Computed values

Calculations on the reaction Ti(CH3)Cl3(g) + 2 SiHCl3(g) + 4 H2(g) → TiSi2(s) + CH4(g) + 9 HCl(g) with ωB97M-V with measured sublimation enthalpies and rev-vdW-DF2's formation energy of the solid (remark: this method missed its lab check) yield a ΔH_r at 298 K of 4.99 eV.
Calculations on the Hf-Ga pair (Hf_Zr–Ga_Zr) in m-O2Zr (charge 0, spin 1/2, about C1 symmetry, nucleus: O with 1 Ga at 2.17 Å and 2 Zr at 2.28 to 2.29 Å, with the most spin) with HSE06 hybrid DFT (remark: a lower, rearranged state exists) yield a N_p↑ − N_p↓ in the atom's PAW sphere of 0.703 electrons.
With PBEsol on HSE06 geometries, we obtain for C on O's site next to Ti on Hf's site in HfO2 (Pca21) (charge +1, spin 1/2, on the O site with 3 Hf at a mean 2.10 Å, about C1 symmetry, nucleus: Ti with 6 O at 1.92 to 2.20 Å and 1 C at 1.94 Å, part of the defect, 1.94 Å from the atom with the most spin) (remark: transition-metal guests' couplings missed their lab check; this charge is never the stable one; much of the isotropic part may be the PAW potential's error; the electron may be partly the host's own; the orbital term is left out, and may be large) a ⁴⁷Ti Fermi contact term a_iso of 6.53 MHz.
Calculations on the N-B pair (N_C–B_C) in cubic diamond (C) (charge -1, spin 1/2, about Cs symmetry, nucleus: N with 2 C at 1.45 Å and 1 B at 1.52 Å, part of the defect, 2.0 Å from the atom with the most spin) with r2SCAN on HSE06 geometries yield a quadrupolar coupling constant C_Q for nitrogen-14 of -4.14 MHz and an atomic spin population (Voronoi partitioning) of 0.199 electrons.
Calculations on the aqueous [PdBr(H2O)3]⁺ ion (square planar, singlet) with B3LYP-D4/C-PCM with no outer waters yield a d(Pd–Br) of 2.421 angstrom, a d_min(Pd–OH2) of 2.047 angstrom and a maximum Pd–O(water) bond length of 2.118 angstrom.
With HSE06 hybrid DFT, we obtain for Co at the Ti position in anatase O2Ti (I4_1/amd) (charge -2, spin 3/2, about C2 symmetry, nucleus: O with 2 Ti at 1.86 to 1.87 Å and 1 Co at 2.13 Å, 2.13 Å from the atom with the most spin, mean of 2 alike) a N_p↑ − N_p↓ in the atom's PAW sphere of 0.033 electrons.
With r2SCAN on HSE06 geometries, we obtain for the F-Sn pair (F_i–Sn_Ga) in gallium nitride GaN (charge +1, spin 1/2, about C1 symmetry, nucleus: Sn with 4 N at 2.05 to 2.07 Å and 1 F at 2.23 Å, part of the defect, 4.08 Å from the atom with the most spin) an atomic spin population (Voronoi partitioning) of 0.000 electrons.
Calculations on the reaction O-GaMe2* + tBuOH → O-GaMe(OtBu)* + CH4 (co-reactant's ligand exchange; following O-H* + GaMe3 → O-GaMe2* + CH4; the grafted Ga is bonded to one O and one OH of the surface) on hydroxylated α-cristobalite SiO2(101) (single silanols, 4.9 OH/nm²) (1.63 nm² cell) with r2SCAN+rVV10 yield a ZPE correction to the activation energy relative to the adsorbed state of -0.17 eV, a change in zero-point energy from the separated reactants to the transition state of -0.15 eV, a ZPE contribution to the adsorption energy of the intact reactant of 0.02 eV and a ZPE contribution to ΔE_rxn (separated products relative to separated reactants) of -0.07 eV.
Calculations on the intermediate in the aqueous cleavage of the Si-H bond of SiH3-H by HF2⁻ with NH4⁺ (3 further explicit waters, etchant at 1 mol/L, its parts already together, associative path; at this point: adduct) with B3LYP-D4/C-PCM yield a Si–H_LG distance (LG: leaving group) of 1.490 angstrom, a d(Si–F) of the new bond of 1.915 angstrom and an angle between the newly formed bond and the leaving-group bond of 86 °.
With optB88-vdW//rev-vdW-DF2, we obtain for the reaction CH3CH2OH* → CH3CHOH* + H* on Rh(111) precovered with 1.3 hfac per nm² (1.57 nm² cell, hfac: hexafluoroacetylacetonate) (remark: the same calculation in rev-vdW-DF2 missed its lab check on clean surfaces' barriers; the clean surface's cell may differ in width) a change in transition-state energy from the clean surface, with both energies relative to the gas of -0.36 eV.
Calculations on an O atom (bonded to 3 Ga; to 4 Ga without the defect; 2.88 Å from the defect) at interstitial H (charge -1; as H on metal; nearest metals Ga at 1.5 Å, Ga at 2.5 Å, Ga at 2.8 Å, Ga at 3.2 Å and Ga at 3.4 Å) in non-crystalline Ga2O3 with r2SCAN meta-GGA (remark: such values missed their lab check; a learned potential made the glass; usually not the lowest form at this charge) yield a ¹⁷O quadrupolar coupling constant C_Q of 4.91 MHz and an asymmetry parameter η of the electric field gradient tensor of 0.37.
With r2SCAN meta-GGA, we obtain for an O atom (bonded to 2 In and 1 Ga; 2.62 Å from the defect) at interstitial H (charge -1; as H on metal; nearest metals In at 1.9 Å, In at 2.0 Å, Ga at 2.7 Å, In at 3.1 Å and Zn at 3.2 Å) in amorphous indium gallium zinc oxide with an atomic ratio of In:Ga:Zn = 2:3:1 (remark: such values missed their lab check; a learned potential made the glass; usually not the lowest form at this charge; includes a lasting rearrangement of the glass) a ¹⁷O quadrupolar coupling constant C_Q of 4.84 MHz and an asymmetry parameter η of the electric field gradient tensor of 0.68.
With HSE06 on r2SCAN geometries, we obtain for an In atom (bonded to 6 O; to 5 O without the defect; 3.29 Å from the defect) at an O vacancy (charge +2; the missing O was bonded to 2 In and 1 Zn; nearest metals Zn at 1.9 Å, In at 1.9 Å, In at 2.3 Å, In at 3.1 Å and In at 3.2 Å) in amorphous indium gallium zinc oxide with an atomic ratio of In:Ga:Zn = 4:1:1 (remark: such values missed their lab check, which had only other elements; a learned potential made the glass) a ¹¹⁵In quadrupolar coupling constant C_Q of 89 MHz.
Calculations on the Y-Y pair (Y_Al–Y_Al) in alpha-Al2O3 (charge +1, spin 1/2, about C1 symmetry) with HSE06 hybrid DFT yield a N↑ − N↓ summed over all Al atoms of -0.01 electrons, a N↑ − N↓ summed over all O atoms of 1.01 electrons and a N↑ − N↓ summed over all Y atoms of 0.01 electrons.
Calculations on an O atom (bonded to 2 In, 1 Ga and 1 Zn; 3.94 Å from the defect) at interstitial H (charge -1; as a hydroxyl; nearest metals Ga at 2.4 Å, Zn at 2.5 Å, In at 2.6 Å, In at 2.8 Å and In at 2.9 Å) in amorphous In-Ga-Zn oxide (In:Ga:Zn = 3:1:1) with LAK on r2SCAN geometries (remark: such values missed their lab check; a learned potential made the glass; it may ionize in a larger cell; metals trap two of the electrons, and in HSE06 such forms are almost never as stable as charge +1; includes a lasting rearrangement of the glass; the sign means little, as η is near 1) yield a ¹⁷O quadrupolar coupling constant C_Q of -2.19 MHz.
Calculations on perovskite-type SrTiO3 in which neodymium replaces 3 of the strontium atoms and aluminum replaces 3 of the titanium atoms in 8 formula units (one quasi-random cell, stress-free, space group P1, pseudocubic axes a ≤ b ≤ c, single domain at 0 K and fixed strain) with r2SCAN+rVV10 with PBEsol's Born charges and ε∞ (remark: this method missed its lab check; the cell is polar, so this may be a frozen ferroelectric's response; omits the quantum motion that keeps real SrTiO3 non-polar) yield a ⟨ε_s⟩ of 82.4, a static κ along the a axis of 90.5, a static ε_r along b of 114 and a c-axis static κ of 42.8.
Calculations on vacancy-mediated migration of Na in hafnium boride HfB2 (P6/mmm) (on Hf's site, paired with a vacancy of Hf) with PBEsol on r2SCAN geometries (remark: the same calculation in r2SCAN missed its lab check; may not be converged with the cell's size) yield a diffusion activation energy at constant vacancy concentration of 6.11 eV.
Calculations on an O atom (bonded to 4 Zn; 2.97 Å from the defect) at an O vacancy holding one H (charge +1; as H on metal; the missing O was bonded to 4 Zn; nearest metals Zn at 1.9 Å, Zn at 2.0 Å, Zn at 2.1 Å, Zn at 2.7 Å and Zn at 3.4 Å) in amorphous In-Zn oxide (In:Zn = 1:3) with HSE06 on r2SCAN geometries (remark: such values missed their lab check; a learned potential made the glass) yield a ¹⁷O quadrupolar coupling constant C_Q of -2.79 MHz.
With r2SCAN meta-GGA, we obtain for a Ga atom (bonded to 4 O at 1.79 to 1.88 Å) in non-crystalline In-Ga oxide of metal composition In:Ga = 1:5 (defect-free, quenched sample 6) (remark: such values missed their lab check; a learned potential made the glass) a ⁷¹Ga C_Q of -14.8 MHz and an asymmetry parameter η of the electric field gradient tensor of 0.71.
With DD-PBE0 on HSE06 geometries, we obtain for the H-H pair (H_i–H_i) in zircon (O4SiZr) (charge +1, spin 1/2, about C1 symmetry, nucleus: O with 1 H at 0.99 Å, 1 Si at 1.69 Å and 2 Zr at 2.30 to 2.59 Å, 2.3 Å from the atom with the most spin) (remark: this charge is never the stable one) a ¹⁷O isotropic hyperfine coupling constant of 6.21 MHz, an A_dip(¹⁷O) (A∥ = A_iso + 2A_dip) of -1.06 MHz, a ¹⁷O quadrupolar coupling constant C_Q of -5.75 MHz and an atomic spin population (Voronoi partitioning) of 0.031 electrons.
Calculations on the ligand transfer F* + HCOOH → HCOO* + HF, which hands HCOO to a top La atom (originally bonded to 9 F) on (0001) surface of LaF3 (1.33 nm² cell) with r2SCAN+rVV10 yield a bond distance of the new O–La bond in the final state of 2.53 angstrom.
With harmonic transition-state theory on r2SCAN+rVV10//rev-vdW-DF2, we obtain for the reaction HCOOH* → CHOH* + O* on Ru(10-15) precovered with 1.8 PhEt per nm² (1.69 nm² cell, PhEt: ethylbenzene) (remark: the same calculation in rev-vdW-DF2 missed its lab check on clean surfaces' barriers; any barrier to entering the layer is left out) a common logarithm of the reaction probability per surface collision from the gas phase at 300 °C, layer blocking not included of 0.0.
With HSE06 hybrid DFT, we obtain for Ti on Hf's site in a stack of amorphous HfO2 between Ru(0001) electrodes (2.8 Å from the electrode's outer plane at interface 1, at a site bonded to 5 O + 3 Ru, 10.5×10¹³ per cm²) (remark: one site in one model; run without spin) an electron transfer to the electrode from the defect (QTAIM/Bader), number of electrons of -0.08 and a q_B(Ti), the net Bader charge of 2.14 e.
With r2SCAN+rVV10, we obtain for a single In adatom on 4H-SiC(0001), with one H on each top Si atom (remark: this method missed its lab check on metal adatoms; may depend on the cell and k-mesh) an atomic adsorption energy with respect to the isolated atom (negative means binding) of -0.355 eV.
Calculations on the reaction Ga(C2H5)3(g) + H* → Ga(C2H5)2* + C2H6(g) (exchange with a surface group; the molecule's C atom bonds to the surface group's H atom, and the rest of the molecule stays on the surface) at a surface Al atom on AlN (0001) face covered with adsorbed hydrogen (H on three top atoms in four, 1.00 nm² cell) with rev-vdW-DF2//r2SCAN+rVV10 (remark: not checked against measurements; a higher saddle may lie on the way; a lower path may exist; other bonds change too; the saddle covers only a later part of the step; the saddle covers only part of the step) yield a reverse barrier from the adsorbed products of 2.19 eV.
With transition-state theory on PBEsol, we obtain for an isolated Ir adatom on Pd(111) (remark: the same calculation in r2SCAN+rVV10 missed its lab check on barriers) a hopping rate per path in the easiest direction at 25 °C of 2.9e+10 s⁻¹ and a hopping rate per path in the easiest direction at 100 °C of 7e+10 s⁻¹.
Calculations on the gas-phase insertion SiCl4 + GeH2 → GeH2ClSiCl3 with ωB97X-D3(BJ) yield a Hirshfeld charge on Si in the product of 0.26 e and a Hirshfeld charge on Ge in the product of 0.25 e.
Calculations on the F-Al pair (F_O–Al_Zr) in hafnium zirconium oxide HfZrO4 (Pc) (polar orthorhombic phase, Hf and Zr in alternate (001) planes, charge -1, spin 1/2, on the O site with 1 Hf and 2 Zr at a mean 2.11 Å, about C1 symmetry, nucleus: Hf with 7 O at 2.05 to 2.28 Å, 3.29 Å from the atom with the most spin) with PBEsol on HSE06 geometries yield an atomic spin population (Voronoi partitioning) of 0.113 electrons.
With HSE06 hybrid DFT, we obtain for the S-Cu pair (S_O–Cu_Zn) in zinc oxide ZnO (charge 0, spin 1/2, about Cs symmetry, nucleus: O with 1 Cu at 1.91 Å and 3 Zn at 1.96 to 1.98 Å, 1.91 Å from the atom with the most spin, mean of 2 alike) a N_p↑ − N_p↓ in the atom's PAW sphere of 0.056 electrons.
Calculations on an O atom (neighbours Ga at 1.87 Å (which has 3 O), Ga at 1.89 Å (4 O), Zn at 2.05 Å (4 O); 2.21 Å from the defect) at an O vacancy holding one H (charge -1; as H on metal; the missing O was bonded to 1 In, 1 Ga and 1 Zn; nearest metals Zn at 1.7 Å, In at 2.0 Å, Ga at 2.6 Å, Ga at 3.4 Å and Ga at 3.6 Å) in amorphous InGaZnO4 (cooled at 3 K/ps) with HSE06 on r2SCAN geometries (remark: such values missed their lab check; a learned potential made the glass; metals trap two of the electrons, and in HSE06 such forms are almost never as stable as charge +1) yield a ¹⁷O quadrupolar coupling constant C_Q of 5.52 MHz and an asymmetry parameter η of the electric field gradient tensor of 0.40.
Calculations on Ge at the Nb position in niobium silicide NbSi2 (P6_222) (rich limits set by the pure elements or spontaneous vacancies, ignoring other compounds) with r2SCAN meta-GGA (remark: not checked against measurements) yield a heat of solution of bulk germanium at the Nb-rich limit of 5.32 eV and a heat of solution of bulk germanium at the Si-rich limit of 3.71 eV.
With r2SCAN meta-GGA, we obtain for the Si-F pair (Si_La–F_O) in hexagonal La2O3 (P-3m1) (charge 0, on the O site with 4 La at 2.37 to 2.45 Å, atom: F with 3 La at 2.46 to 2.50 Å and 3 O at 2.80 to 3.08 Å, part of the defect) a ground-state partial charge on fluorine from Bader analysis of -0.83 e.